Simulation summary

Within DFT-PBEsol, Mg2ZnCd3SeSTe4 (space group No. 8) is found to have a hole effective mass (harmonic mean over directions) of 0.244 m_e and an excess enthalpy over a mechanical mixture of Cm Mg<sub>3</sub>Cd<sub>3</sub>SeSTe<sub>4</sub> and Cm Zn<sub>3</sub>Cd<sub>3</sub>SeSTe<sub>4</sub> of -1.890 meV per atom.